C4H6S (C2/c); HSE06+D3(BJ); V/N: 11 A^3/atom